DFT results

crystal, space group, case, method, result
NiAgIn2, P2/m, -, MACE-MPA-0 (machine-learned potential), shear modulus (Hill average) 30.50 GPa; Young's modulus (Hill average) 80.32 GPa; Poisson's ratio (Hill average) 0.317; longitudinal speed of sound in a polycrystal 3.758 km/s; transverse speed of sound in a polycrystal 1.946 km/s; elastic Debye temperature 237.2 K
AuSbAsI, #160, -, GGA-PBEsol, volume 26.2 Å³ per atom
KLaTi2O6, #38, (001) plane strained biaxially by +0.5%, PET-OMAD-S (machine-learned potential), volume 12.1 Å³ per atom
InPN2, P3m1, on the lattice of InBN2, GGA-PBEsol, density of states within about 0.2 eV of the Fermi level 0.435 states/eV per atom; mean Fermi velocity 3.294 10⁵ m/s
CuInSnO4, #26, -, HSEsol, computed band gap 0.00 eV
LiLaPbP2, Pmmm, -0.75% uniaxial strain along [100], PET-MAD-S 1.6 (machine-learned potential), volume 22.0 Å³ per atom
B3BiAsSb, #156, -, GGA-PBEsol, elastic Debye temperature 438.9 K
BiTlSe2, #166, -, PET-OMat-S (machine-learned potential), formation energy -0.45 eV per atom
In3GaTe4, -, "sheet, +4.5% biaxial strain in its plane", GGA-PBE, "mean in-plane stress, positive in tension 2.036 N/m"
In4Sb3P, #215, -, r²SCAN+D3(BJ), volume 32.2 Å³ per atom
Ba3ZnTa2O9, #164, -, WC, hole mass (harmonic mean over directions) 1.229 m_e
Pt3PdGe2Si2, #6, -, r²SCAN, volume 15.7 Å³ per atom
CuCr2S2Te2, #8, -, GGA-PBEsol, shortest distance from Cu to its first shell of neighbours 2.173 Å; longest distance from Cu to its first shell of neighbours 2.549 Å
Sr2LaTaO6, Pmm2, -, GGA-PBEsol, mean electron effective mass 0.51 electron masses
zinc-blende CdTe, #216, uniaxial strain ∥ [111]: +1.2%, bond-order (force field), "energy relative to the unstrained cell 0.769 meV/atom; uniaxial stress, positive in tension 0.606 GPa"
PtPdSi, #216, -, r²SCAN, bulk modulus 202 GPa